First-principles data

formula; space group; theory; shear modulus μ [GPa]; Young's modulus E [GPa]; Poisson's ratio; mass density [g/cm3]; hydrostatic bulk modulus [GPa]; universal anisotropic index
CHo₂N₂O₂; P-3m1; r²SCAN; 28.7; 80.5; 0.40; 7.00; 137; 5.9